Formula; Space group; Case; Method; Remark; Result
Mn3 Ni7 Pd1 Pt1; Pmmm; external pressure of 1.5 GPa; GGA-PBEsol; -; "cell parameter a 3.637 Å; b-axis lattice constant 3.654 Å; unit-cell edge length c 10.46 Å; ρ_calc 10.48 g cm⁻³; mean nearest-neighbour distance 2.483 Å; minimum first-shell coordination distance d_min of Pd 2.578 Å"
Mo4 S6 Se1 Te1; Pm; -; HSE06+D3(BJ); -; calculated energy band gap 0.87 eV
Br1 Cl1 In2 O2; Pmm2; -; vdW-DF-C09; doubtful; direction-averaged hole mass mh (harmonic mean) 1.868 m_e
TaTiCo3Cu; R3m; +2.4% uniaxial strain along [0001]; HSE06; -; volume 12.5 Å³/atom
O1 Sm1 Sn1; P4/nmm; -; PBEsol+SOC; -; net magnetization 1.75 μ_B/atom
TaNb3N4; P21/m; at 12 GPa; SevenNet-l3i5 (machine-learned potential); -; volume 10.7 Å³/atom
Al1 Fe1 Ru2; Fm-3m; (110)-plane biaxial strain: +1.6%; GGA-PBEsol; not the ground state; net magnetization 0.76 μ_B/atom
Hg1 Mg3 S3 Te1; P3m1; -; LDA; doubtful: it includes the strain energy of another functional's geometry; formation energy per atom -0.99 eV atom⁻¹
NiGaSn2O6; R3; -; r²SCAN; -; net magnetization 0.17 μ_B/atom
Au1 Bi4 Pd2; R-3m; external pressure of 3 GPa; MACE-MPA-0 (machine-learned potential); -; volume 24.7 Å³/atom
Co3 Rh1; P-6m2; uniaxial ε_[0001] = +1%, ε⊥ = 0; r2SCAN+rVV10; -; calculated energy band gap 0.00 eV
Bi2 La2 Ni1 Pd1; P-6m2; -; r²SCAN; -; formation energy per atom -0.86 eV atom⁻¹
In2 Rh1; Pnma; -; GGA-PBEsol; doubtful: it relaxed to a cell whose proportions differ from the given one's by over 8%; volume 19.1 Å³/atom
S1 Sc4 Se5; C2/m; -; HSE06; doubtful; calculated energy band gap 0.44 eV
Ga3Al2P4Sb; Imm2; +4.5% biaxial strain in the (001) plane; HSE06; -; volume 23.0 Å³/atom
Mo1 Pd4; I4/m; -; PBEsol+SOC; -; calculated energy band gap 0.00 eV
F2 O2 Te1; P4/mmm; -; LDA; -; calculated energy band gap 0.33 eV
Cu1 Fe2 Pd1 Te8; C2/m; -; PBEsol+DMFT; -; "largest lasting magnetic moment of any d shell in the paramagnetic regime 0.627 Bohr magnetons; highest instantaneous on-site magnetic moment of the d electrons 1.726 Bohr magnetons; QP mass enhancement 1.433"
In1 La1 Te3 Zn1; Cmcm; -; BEEF-vdW; -; calculated energy band gap 1.26 eV
HfZr2Pd4As4; Pm; -; PET-MAD-S 1.6 (machine-learned potential); without LO-TO splitting; ω_max(Γ) 264 cm-1
Fe1 Pt5; P4/mmm; -; r²SCAN; -; "DOS near EF (about ±0.2 eV) 1.140 states/eV per atom; spin polarization around the Fermi energy -15.65 %; Hill-averaged shear modulus GH 73.71 GPa; Hill-averaged Young's modulus 201.3 GPa; elastic modulus C11 412.5 GPa; elastic modulus C12 138.4 GPa"
WPd3; Pm-3n; -; r²SCAN; -; "Poisson's ratio (Hill) 0.368; polycrystalline longitudinal sound velocity 4.921 km s⁻¹; S-wave velocity of the polycrystalline material 2.250 km s⁻¹; ΘD (elastic) 305.5 K"
As4 Be1 Mg1 Si2; I-4; (001)-plane biaxial strain: -2%; mBEEF; -; "direction-averaged hole mass mh (harmonic mean) 0.297 m_e; E(ε) − E(0) 6.755 meV atom⁻¹; half-trace of the in-plane stress tensor (compression negative) -2.605 GPa"
Cd1 Mg1 O5 Zn3; P1; [010] axis strained uniaxially by -1.2%; PET-OMAD-S (machine-learned potential); -; "E(ε) − E(0) 0.531 meV atom⁻¹; σ_uniaxial (tensile > 0) -1.093 GPa"